Simulation summary

1. tetragonal Nb-Ir-Ga-Bi compound Nb<sub>2</sub>Ir<sub>2</sub>GaBi (No. 122): r2SCAN + SOC valence spin splitting 13 meV, valence spin splitting coefficient α 0.22 eV Å, conduction spin splitting 0.00 meV